DFT results

We ran PBEsol + transition-state theory with r2SCAN vibrations on the Si vacancy on Pd-terminated Fe2P-type Pd2Si(11-20) (ideal cut, lowest-energy termination) (remark: the same calculation in r2SCAN missed its lab check on pure metals' adatoms; its lowest form is Pd vacancy plus Pd on Si's site; the vibrations may not be converged with the k-points; a lower path may exist; this ideal face wouldn't be stable in equilibrium; the crystal distorts easily, so it may depend on the cell; may be far off, as the crystal is nearly unstable) and found that its log10 of the defect diffusion coefficient in cm²/s at 300 °C perpendicular to [001] is -10.8, its base-10 logarithm of the surface mass-transport coefficient δD in cm³ s⁻¹ across [001] at 100 °C, stoichiometric material is -43.3, its base-10 logarithm of the surface mass-transport coefficient δD in cm³ s⁻¹ across [001] at 300 °C, stoichiometric material is -32.6 and its base-10 logarithm of the surface mass-transport coefficient δD in cm³ s⁻¹ across [001] at 400 °C, stoichiometric material is -29.6.